Simulation summary

| Compound | Symmetry | Method | Remark | Result |
|---|---|---|---|---|
| SrPb2F6 | P-3m1 | DFT-PBE | doubtful | directional harmonic mean hole mass ⟨1/mh*⟩⁻¹ 4.919 m_e |
| Cr3AlO4Cl4 | Amm2 | rev-vdW-DF2 | - | directional harmonic mean hole mass ⟨1/mh*⟩⁻¹ 0.998 m_e; max. atomic spin moment ms 2.826 μB |